{"formula": "Mn4ZnC2P", "sg": "P-6m2", "xc": "r2SCAN", "reflectivity at 450 nm [%]": 48, "reflectivity at 550 nm [%]": 53, "reflectivity at 633 nm [%]": 56, "reflectivity at 650 nm [%]": 56}
{"formula": "kappa-Co3AlC", "xc": "r2SCAN", "reflectivity at 450 nm [%]": 47, "reflectivity at 550 nm [%]": 51, "reflectivity at 633 nm [%]": 56, "reflectivity at 650 nm [%]": 57}
{"formula": "Sc2RuB6", "sg": "Pbam", "xc": "r2SCAN", "reflectivity at 450 nm [%]": 49, "reflectivity at 550 nm [%]": 47, "reflectivity at 633 nm [%]": 50, "reflectivity at 650 nm [%]": 50}
{"formula": "La2Mg4RhPd", "sg": "Amm2", "xc": "r2SCAN", "reflectivity at 450 nm [%]": 54, "reflectivity at 550 nm [%]": 60, "reflectivity at 633 nm [%]": 58, "reflectivity at 650 nm [%]": 58}
{"formula": "SrIrGe", "sg": "P4/nmm", "xc": "r²SCAN+rVV10", "reflectivity at 450 nm [%]": 31, "reflectivity at 550 nm [%]": 42, "reflectivity at 633 nm [%]": 44, "reflectivity at 650 nm [%]": 43}
{"formula": "Nb2Fe5SiB2", "sg": "P4/mbm", "xc": "r2SCAN", "reflectivity at 450 nm [%]": 55, "reflectivity at 550 nm [%]": 56, "reflectivity at 633 nm [%]": 54, "reflectivity at 650 nm [%]": 54}
{"formula": "Y2Ru5InSi2", "sg": "P4/mbm", "xc": "r2SCAN", "reflectivity at 450 nm [%]": 48, "reflectivity at 550 nm [%]": 43, "reflectivity at 633 nm [%]": 42, "reflectivity at 650 nm [%]": 42}
{"formula": "Mg3Sb", "sg": "I4/mmm", "xc": "r2SCAN", "reflectivity at 450 nm [%]": 59, "reflectivity at 550 nm [%]": 63, "reflectivity at 633 nm [%]": 62, "reflectivity at 650 nm [%]": 61}
{"formula": "YPdPtAg", "sg": "Pmmm", "xc": "r2SCAN", "reflectivity at 450 nm [%]": 54, "reflectivity at 550 nm [%]": 54, "reflectivity at 633 nm [%]": 58, "reflectivity at 650 nm [%]": 58}
{"formula": "GaMo3Te3", "sg": "P6_3/m", "xc": "r²SCAN+rVV10", "reflectivity at 450 nm [%]": 51, "reflectivity at 550 nm [%]": 50, "reflectivity at 633 nm [%]": 51, "reflectivity at 650 nm [%]": 50}
{"formula": "Ba2AgAl", "sg": "R3m", "xc": "r²SCAN+rVV10", "reflectivity at 450 nm [%]": 48, "reflectivity at 550 nm [%]": 60, "reflectivity at 633 nm [%]": 64, "reflectivity at 650 nm [%]": 64}
{"formula": "HfGa4Al", "sg": "P2_1/m", "xc": "r2SCAN", "reflectivity at 450 nm [%]": 68, "reflectivity at 550 nm [%]": 68, "reflectivity at 633 nm [%]": 67, "reflectivity at 650 nm [%]": 67}